First-principles data

We ran rev-vdW-DF2 on the cyclic adsorbate cyclo[CCCH(O)CHCHCH] on a Ru(101̄5) slab and found that its minimum adsorbate–surface O–Ru distance is 2.05 Å, its minimum adsorbate–surface C–Ru distance is 2.04 Å, its d_O–C of the adsorbed species is 1.46 Å and its longest C–C bond in the adsorbed species is 1.53 Å.